Calculations on a surface N atom (bonded to 5 Ta, and to Mo of the adsorbate; 0.6 Å below the adsorbate-free surface's top heavy atom) beside intact adsorbed MoO2Cl2 on clean, distorted cubic TaN(100) surface (adsorption density 0.65 nm⁻²) with r2SCAN+rVV10 (remark: the thin slab distorts; the surface is metastable, as it has a lower form) yield a smallest bond length d(N–Ta) of 2.23 angstrom, a distance from N to its farthest bonded Ta neighbor of 2.26 angstrom and a nitrogen–molybdenum bond distance to the adsorbate of 2.13 angstrom.